Simulation summary

compound, symmetry, theory, remark, result
ordered In0.125Ga0.375Al0.5Sb, C2, DFT-HSE06, -, average distance from Sb to its 4 nearest neighbors 2.687 Å
ordered In0.75Ga0.25As0.5Sb0.25P0.25, C2, DFT-r2SCAN, -, average distance from Sb to its 4 nearest neighbors 2.750 Å; average distance from P to its 4 nearest neighbors 2.533 Å
ordered ZnP0.5SbAs0.5, Cc, DFT-r2SCAN, -, average distance from Sb to its 4 nearest neighbors 2.618 Å; average distance from As to its 4 nearest neighbors 2.411 Å
Mg4BiSbP2O12, Amm2, DFT-HSE06, -, average distance from Sb to its 4 nearest neighbors 2.090 Å
SrPt4Sb6, C2/c, DFT-r2SCAN, -, average distance from Sb to its 4 nearest neighbors 2.698 Å
YScTa2Ir4Sb3P, Pm, DFT-HSE06, -, average distance from Sb to its 4 nearest neighbors 2.695 Å; average distance from P to its 4 nearest neighbors 2.700 Å
In8Al2As8BiSb, Pm, DFT-r2SCAN, -, average distance from Sb to its 4 nearest neighbors 2.710 Å; average distance from Bi to its 4 nearest neighbors 2.764 Å
Co4In4Sn2BiSb, Pm, DFT-r2SCAN, -, average distance from Sb to its 4 nearest neighbors 2.629 Å; average distance from Bi to its 4 nearest neighbors 2.722 Å
ordered In0.25Ga0.25Al0.5P0.5Sb0.25As0.25, Cm, DFT-r2SCAN, -, average distance from Sb to its 4 nearest neighbors 2.642 Å; average distance from As to its 4 nearest neighbors 2.517 Å
Ag3SbO4, P-43n, DFT-r2SCAN, doubtful, average distance from Sb to its 4 nearest neighbors 1.905 Å
Ga4Al2PSb3As2, P1, DFT-HSE06, -, average distance from Sb to its 4 nearest neighbors 2.635 Å
AlB3PSb2As, Pm, DFT-r2SCAN, -, average distance from Sb to its 4 nearest neighbors 2.383 Å
Ga5SbAs2Se3, Pmm2, DFT-HSE06, -, average distance from Sb to its 4 nearest neighbors 2.606 Å
ordered ZnP0.5Sb0.25As1.25, Cm, DFT-r2SCAN, -, average distance from Sb to its 4 nearest neighbors 2.599 Å; average distance from As to its 4 nearest neighbors 2.418 Å
CsFe2SbP, Cmcm, DFT-PBEsol, -, average distance from Sb to its 4 nearest neighbors 2.490 Å